Relaxed structures from a DFT study of these cases:
- bis(cyclopentadienyl)cobalt adsorbed on a full inhibitor layer of bis(dimethylamino)dimethylsilane (bound by SiMe2(NMe2)2 → SiC6H17N2* + ½ H2; 1.9 per nm²) on bare Ru(0001)
- the reaction CoCp2 → Co(C5H5)* + C5H5* (CoCp2 = bis(cyclopentadienyl)cobalt) at a full inhibitor layer of bis(dimethylamino)dimethylsilane (bound by SiMe2(NMe2)2 → SiC6H17N2* + ½ H2; 1.9 per nm²) on bare Ru(0001)
- the reaction CoCp2 → C10H9Co* + H* (by C-H scission; CoCp2 = bis(cyclopentadienyl)cobalt) at a full inhibitor layer of bis(dimethylamino)dimethylsilane (bound by SiMe2(NMe2)2 → SiC6H17N2* + ½ H2; 1.9 per nm²) on bare Ru(0001)
- the reaction [C6H17N2Si]* + CoCp2 → C5H5* + [C6H17N2Si]Co(C5H5)* (CoCp2 = bis(cyclopentadienyl)cobalt) at a full inhibitor layer of bis(dimethylamino)dimethylsilane (bound by SiMe2(NMe2)2 → SiC6H17N2* + ½ H2; 1.9 per nm²) on bare Ru(0001)
- bis(cyclopentadienyl)cobalt adsorbed on a full inhibitor layer of bis(dimethylamino)dimethylsilane (bound by SiMe2(NMe2)2 → SiC6H17N2* + ½ H2; 1.9 per nm²), less one molecule per cell, on bare Ru(0001)
- the reaction CoCp2 → C10H9Co* + H* (by C-H scission; CoCp2 = bis(cyclopentadienyl)cobalt) at a full inhibitor layer of bis(dimethylamino)dimethylsilane (bound by SiMe2(NMe2)2 → SiC6H17N2* + ½ H2; 1.9 per nm²), less one molecule per cell, on bare Ru(0001)

They can include metastable forms and reference structures, such as a clean host or a free molecule. Learned potentials proposed many of the starting structures, and made any amorphous part.

A slab (C22CoH44N4Ru100Si2, net moment 0.9 μB), relaxed in r2SCAN+rVV10 with the first 50 atoms held:
173
Lattice="13.485 0 0 -6.7425 11.6784 0 0 0 25" pbc="T T F"
Ru 0 1.557 6
Ru 2.697 1.557 6
Ru 5.394 1.557 6
Ru 8.091 1.557 6
Ru 10.788 1.557 6
Ru -1.349 3.893 6
Ru 1.348 3.893 6
Ru 4.045 3.893 6
Ru 6.742 3.893 6
Ru 9.439 3.893 6
Ru -2.697 6.229 6
Ru 0 6.229 6
Ru 2.697 6.229 6
Ru 5.394 6.229 6
Ru 8.091 6.229 6
Ru -4.046 8.564 6
Ru -1.349 8.564 6
Ru 1.348 8.564 6
Ru 4.045 8.564 6
Ru 6.742 8.564 6
Ru -5.394 10.9 6
Ru -2.697 10.9 6
Ru 0 10.9 6
Ru 2.697 10.9 6
Ru 5.394 10.9 6
Ru 1.348 0.779 8.126
Ru 4.045 0.779 8.126
Ru 6.742 0.779 8.126
Ru 9.439 0.779 8.126
Ru 12.136 0.779 8.126
Ru 0 3.114 8.126
Ru 2.697 3.114 8.126
Ru 5.394 3.114 8.126
Ru 8.091 3.114 8.126
Ru 10.788 3.114 8.126
Ru -1.349 5.45 8.126
Ru 1.348 5.45 8.126
Ru 4.045 5.45 8.126
Ru 6.742 5.45 8.126
Ru 9.439 5.45 8.126
Ru -2.697 7.786 8.126
Ru 0 7.786 8.126
Ru 2.697 7.786 8.126
Ru 5.394 7.786 8.126
Ru 8.091 7.786 8.126
Ru -4.046 10.121 8.126
Ru -1.349 10.121 8.126
Ru 1.348 10.121 8.126
Ru 4.045 10.121 8.126
Ru 6.742 10.121 8.126
Ru 8.088 1.554 10.238
Ru 9.445 3.892 10.245
Ru 5.403 6.217 10.25
Ru -4.038 8.564 10.246
Ru -1.352 8.578 10.237
Ru 6.747 8.569 10.243
Ru -5.396 10.903 10.243
Ru -2.704 10.912 10.224
Ru 5.397 10.903 10.249
Ru -0.013 1.564 10.271
Ru 2.693 1.56 10.252
Ru 5.399 1.558 10.251
Ru 10.803 1.561 10.256
Ru -1.343 3.882 10.256
Ru 1.348 3.886 10.26
Ru 4.058 3.89 10.257
Ru 6.733 3.904 10.277
Ru -2.694 6.229 10.254
Ru 0.004 6.223 10.255
Ru 2.705 6.221 10.252
Ru 8.089 6.226 10.257
Ru 1.349 8.566 10.254
Ru 4.043 8.567 10.251
Ru -0.01 10.896 10.251
Ru 2.699 10.897 10.251
Ru 1.374 0.778 12.301
Ru 4.061 0.753 12.297
Ru 6.751 0.788 12.277
Ru 9.412 0.776 12.261
Ru 2.687 3.1 12.28
Ru 8.099 3.106 12.268
Ru -1.37 5.46 12.28
Ru 1.361 5.455 12.271
Ru 4.018 5.464 12.348
Ru 9.457 5.477 12.286
Ru -2.734 7.779 12.289
Ru 0.009 7.758 12.315
Ru 2.715 7.783 12.284
Ru 5.388 7.822 12.269
Ru 8.131 7.821 12.28
Ru -4.04 10.105 12.315
Ru 1.376 10.126 12.347
Ru 4.054 10.083 12.281
Ru 6.758 10.093 12.284
Ru 12.132 0.729 12.374
Ru 0.015 3.126 12.398
Ru 5.406 3.093 12.384
Ru 10.736 3.118 12.35
Ru 6.772 5.494 12.387
Ru -1.324 10.104 12.373
H -4.053 11.664 13.391
C -0.266 9.46 14.016
C 10.414 3.025 14.481
C 3.817 5.581 14.494
H -1.054 7.376 14.545
H -1.362 5.033 14.56
H 5.601 7.59 14.562
C -0.239 8.089 14.615
H 9.947 0.319 14.75
N 12.065 0.562 14.652
H 7.553 2.723 14.724
H 3.392 2.801 14.749
N 5.469 3.091 14.676
N -0.172 3.271 14.727
N 6.744 5.779 14.674
H 7.36 7.8 14.706
C 0.849 10.157 14.683
H 4.133 10.49 14.685
H 0.973 11.231 14.692
H 0.671 0.219 14.838
H 4.344 1.326 14.842
H 9.532 2.445 14.772
H 2.914 5.074 14.843
H 0.385 5.3 14.767
H 3.724 6.621 14.832
H 6.415 10.453 14.817
H 6.531 1.31 14.939
H 10.286 4.03 14.893
H 8.818 6.033 14.891
C 6.508 7.193 15.038
H 1.44 1.956 15.117
C -0.459 4.677 15.079
C 4.117 11.51 15.103
Si 11.901 2.269 15.185
C 4.289 2.366 15.179
C 6.639 2.37 15.197
H 1.8 3.675 15.249
H 8.265 4.38 15.151
Si 5.318 4.816 15.182
C 6.471 11.486 15.191
C 8.018 5.418 15.326
C 1.053 2.912 15.458
H -2.936 10.859 15.488
C 0.762 8.039 15.638
C 1.392 9.308 15.707
H 6.405 7.31 16.128
Co -0.608 9.46 16.103
H -0.611 4.804 16.163
H 4.094 11.432 16.201
H 4.23 2.384 16.278
H 6.724 2.462 16.29
H 0.985 7.191 16.269
H -3.189 8.325 16.269
C -2.419 10.421 16.33
H 6.453 11.459 16.289
H 7.973 5.607 16.407
H 2.177 9.579 16.4
H 0.887 2.888 16.544
C -2.553 9.056 16.746
H 5.623 0.393 17.1
C 11.864 2.216 17.074
C 5.347 4.8 17.071
C -1.453 11.047 17.163
H 10.901 1.816 17.401
H 5.345 5.826 17.448
H -0.838 1.615 17.541
H -1.55 3.226 17.487
H 4.44 4.329 17.458
H 6.203 4.29 17.519
C -1.649 8.829 17.808
C -0.937 10.052 18.043
H -1.481 7.891 18.316
H -0.16 10.198 18.778
